First-principles data

Formula & Space group & Functional & Net magnetic moment [μB/atom] \\
\hline
Pd6NiBi & P4/mmm & PBEsol & 0.15 \\